Calculated properties

With DFT-r2SCAN, we obtain for AsIn6Sb5 (P3m1, trigonal) (biaxially strained by +2% in the (0001) plane) an energy relative to the unstrained cell of 7.472 meV/atom and a mean in-plane stress, positive in tension of 1.709 GPa.

Calculations on alpha-Si2W (-1% [001] uniaxial strain) with DFT-PBEsol yield a calculated band gap of 0.0 eV. Experiment gives Si2W (hexagonal, P6222) a band gap of 0.4 eV (film, from temperature dependence of resistivity, resistivity versus temperature).

With DFT (LDA), we obtain for Ti4NbN5 (R-3m) (-1.5% uniaxial strain along [0001]) a mean transverse strain of 0.456 %.

With DFT-r2SCAN, we obtain for GeHfO6Ti (Imm2, orthorhombic) (remark: doubtful) a hole mass (harmonic mean over directions) of 0.790 m_e.

With PBE+D3(BJ), we obtain for Al2AsSb (R3m, rhombohedral) an elastic constant C13 of 31.06 GPa, an elastic constant C33 of 122.8 GPa and an elastic constant C44 of 30.78 GPa.

With DFT-PBEsol, we obtain for YLuO3 (P21/m) a static dielectric constant of 19.

Calculations on Co3InN (Pm-3m, cubic) (non-spin-polarized) with DFT-r2SCAN yield a calculated band gap of 0.0 eV.

With PET-OMat-S (machine-learned potential), we obtain for CaCo2Li9 (P6/mmm, hexagonal) a shear modulus (Hill average) of 9.18 GPa, a Young's modulus (Hill average) of 23.84 GPa, an elastic constant C11 of 40.31 GPa, an elastic constant C12 of 16.21 GPa, an elastic constant C13 of 9.23 GPa and an elastic constant C33 of 30.54 GPa.